Rb2Ag2HgCl6 (space group R-3m, #166) by r2SCAN+rVV10 → ab-plane effective electron mass 0.24 mₑ, effective electron mass in the c direction 0.31 mₑ
Nb3V8Sb (space group P3m1, #156) by r²SCAN → unscreened Drude plasma energy 2.42 eV, lowest principal unscreened plasma frequency 1.44 eV, lowest plasmon energy 19.66 eV, localized surface plasmon resonance quality factor −ε_1/ε_2 at 633 nm 0.02, solar absorptance of an opaque sample 37 %, visible light transmittance of a 10 nm film 14 %
CsTcF8 (space group P4/nmm, #129) by r2SCAN shifted to the HSE06 gap → calculated onset energy in excess of the band gap E_g 0.40 eV, photon energy at which the direct absorption coefficient reaches 10 μm⁻¹ 3.65 eV, direct absorption coefficient at 589 nm 0.00 per μm, η_max of an ideal 0.5 μm thick solar cell (direct transitions only) 3.5 %
Ni3ZnGa2 (space group P4/mmm) by r²SCAN → width of the energy range where the principal components of Re ε differ in sign 0.00 eV, ⟨ε_2^inter⟩ (800–2500 nm) 9.8
ZrCrGe (space group Pnma, #62) by r²SCAN → G 77.4 GPa, modulus of elasticity 191 GPa, Poisson's coefficient ν 0.24, density 6.93 g/cc, bulk modulus 121 GPa, A^U 0.58
OsOBrCl (space group Imm2, #44) by r2SCAN+rVV10 shifted to the HSE06 gap → n(0) 3.79, high-frequency dielectric constant 14.3, long-wavelength birefringence 3.394, optical anisotropy Δn (589 nm) 3.836, photon energy at which the direct absorption coefficient reaches 1 μm⁻¹ 1.88 eV, calculated onset energy in excess of the band gap E_g 0.05 eV
Ag8Au2Sn (space group C2/m, #12) by r²SCAN → CIELAB lightness L* 91, CIE 1976 a* coordinate -2, CIELAB yellow-blue coordinate b* 10, CIE 1976 a,b chroma 11
CsZnRuF6 (space group Imma) by r²SCAN → conduction-band density-of-states effective mass 28 mₑ, effective conduction band density of states (300 K) 3.7e+21 cm⁻³, energy difference from the first conduction band to the next with the same spin 1.08 eV, hole mass 7.2 mₑ, effective hole mass for density of states calculations 13 mₑ, N_v at 300 K 1.2e+21 cm⁻³
NbCoRuIr (space group Pmmm) by r²SCAN → stiffness coefficient c11 397 GPa, stiffness coefficient c12 219 GPa, stiffness coefficient c13 215 GPa, stiffness coefficient c22 331 GPa, stiffness coefficient c23 176 GPa, stiffness coefficient c33 399 GPa
SrMnCr2O8 (space group P-3m1, #164) by r2SCAN+U → calculated E_g 1.7 eV
CuAu-ordered Ga2SbAs (space group P-4m2) by r2SCAN+rVV10 → ΔE_f -0.3 eV per atom
Am2(CN2)3 (space group C2/m, #12) by r²SCAN → bare plasma frequency ω_pl 0.40 eV, RMS Fermi velocity 0.95 ×10⁵ m/s, electrical resistivity times electron MFP 316 ×10⁻¹⁶ Ω m², lowest plasma frequency ω_p 0.17 eV, plasma frequency along the direction where it is highest 0.60 eV, resistivity × MFP along the best axis 151 ×10⁻¹⁶ Ω m²
Na4Y3ScTe8 (space group R-3m, #166) by r2SCAN+rVV10 → volume 30 Å3/atom
C12H10Cl2N2Zn (space group P-1, #2) by r2SCAN+rVV10 → conduction-band density-of-states effective mass 3.9 mₑ, effective conduction band density of states (300 K) 2e+20 cm⁻³, energy separation between the two lowest conduction bands 0.11 eV, hole mass 2.9 mₑ, effective hole mass for density of states calculations 4.8 mₑ, N_v at 300 K 2.6e+20 cm⁻³
Rh2CuGe (space group Fm-3m) by r²SCAN → calculated E_g 0.0 eV
YPdCu4 (space group P-6m2) by r²SCAN → reflectivity at 450 nm 52 %, reflectivity at 550 nm 55 %, reflectivity at 633 nm 61 %, reflectivity at 650 nm 62 %
Bi3SbSe6 (space group P21/m, #11) by r2SCAN+rVV10 → stiffness coefficient c46 4.3 GPa
Nb5In (space group Cmmm) by r²SCAN → Bader partial charge averaged over Nb sites 0.14 e, Bader partial charge averaged over In sites -0.71 e
PuCu2Si2 (space group I4/mmm) by r²SCAN → per-atom electron population of the occupied Pu(6d) states 2.8, E_F-referenced center of mass of the occupied Pu 6d partial DOS -3.62 eV, per-atom electron population of the occupied Pu(5f) states 5.3, E_F-referenced center of mass of the occupied Pu 5f partial DOS -1.13 eV, per-atom electron population of the occupied Cu(3d) states 9.7, E_F-referenced center of mass of the occupied Cu 3d partial DOS -3.82 eV
Zr2FeGa3 (space group P63/mmc, #194) by r²SCAN → V_zz(Zr) -0.48 ×10²¹ V/m², (V_xx − V_yy)/V_zz at the Zr site 0.06, Zr quadrupolar coupling constant C_Q (absolute value) 2.03 MHz, max. NQR freq. (Zr) 0.607 MHz, V_zz(Fe) 2.44 ×10²¹ V/m², (V_xx − V_yy)/V_zz at the Fe site 0.92
C10H13Br2N (space group Fdd2) by r2SCAN+rVV10 shifted to the HSE06 gap → refractive index at 589 nm for light polarized along a 1.72, refractive index n along [010] at λ = 589 nm 1.77, n (E ∥ c, λ = 589 nm) 1.88
BaCdSiSe4 (space group Ama2, #40) by r2SCAN+rVV10 → ΔE_f -1.2 eV per atom
TlTe2O6 (space group Fd-3m, #227) by r²SCAN → max. NQR freq. (O) 2.77 MHz
Lu2(CN2)3 (lutetium carbodiimide) (space group R32, #155) by r²SCAN → energy above the convex hull 47 meV per atom, cohesive energy 6.35 eV per atom, density 4.68 g/cc